Simulation summary

binary-encounter-Bethe (BEB) theory on Hartree-Fock orbitals with an ωB97M-V threshold gives gaseous MgCl(NHtBu) (name: (tert-butylamido)chloromagnesium) (remark: not checked against measurements) a maximum total EI cross section of 18.5 Å² and an electron energy at the ionization cross section maximum of 72 eV.